DFT results

Within r2SCAN+U, Sr3CuO2(O2)2 in P21/c is found to have a max. atomic moment of 0.57 μB, a J_s of 0.00 T and a ferromagnetic stabilization energy relative to the lowest competing magnetic order of -155 meV per magnetic atom.